First-principles data

With PBEsol, we obtain for SrPb4Se2S3 (space group Immm) a ΔH$_{mix}$ relative to SrPb$_4$Se$_5$ (Immm) and SrPb$_4$S$_5$ (Immm) of 15.72 meV atom⁻¹.